DFT results

GGA-PBEsol run on Mn-Cu-Ga compound MnCu₂Ga [Fm-3m, no. 225], started as I4/mmm finished: E_form = -0.03 eV atom⁻¹